| compound | space group | theory | magnetic moment per atom [μB per atom] |
|---|---|---|---|
| monoclinic Sr4Hg5O8I2 | C2/m, monoclinic | r2SCAN | 0.00 |